We ran rSCAN on B1 BaO and found that its bulk modulus is 77 GPa. In experiments on it, the bulk modulus is 74.06 GPa (298 K, isothermal).